| Formula | Space group | Functional | Result |
|---|---|---|---|
| La2Pt2SbP | P3m1 | r²SCAN | electrons per atom (filled shells, Sb 5s) 1.5; band centre from the Fermi level (filled shells, Sb 5s) -10.25 eV; electrons per atom (filled shells, Sb 5p) 3.6; band centre from the Fermi level (filled shells, Sb 5p) -3.42 eV; electrons per atom (filled shells, P 3p) 3.7; band centre from the Fermi level (filled shells, P 3p) -3.69 eV |
| K₆VBr₈ | #225 | r²SCAN+U+rVV10 | electrons per atom (filled shells, K 3p) 6.0; band centre from the valence band top (filled shells, K 3p) -13.21 eV; electrons per atom (filled shells, V 3d) 3.6; band centre from the valence band top (filled shells, V 3d) -0.61 eV; electrons per atom (filled shells, Br 4p) 5.7; band centre from the valence band top (filled shells, Br 4p) -2.42 eV |
| Zr₅Au₄Al | #123 | r²SCAN | electrons per atom (filled shells, Zr 4d) 3.2; band centre from the Fermi level (filled shells, Zr 4d) -2.00 eV; electrons per atom (filled shells, Au 5d) 9.5; band centre from the Fermi level (filled shells, Au 5d) -5.13 eV; electrons per atom (filled shells, Al 3p) 2.3; band centre from the Fermi level (filled shells, Al 3p) -2.59 eV |
| Hf₄SnC₂Bi | #187 | r²SCAN | electrons per atom (filled shells, Hf 5d) 3.0; electrons per atom (filled shells, Sn 5s) 1.4; band centre from the Fermi level (filled shells, Sn 5s) -7.79 eV; electrons per atom (filled shells, Sn 5p) 2.8; band centre from the Fermi level (filled shells, Sn 5p) -3.23 eV; electrons per atom (filled shells, C 2p) 3.3 |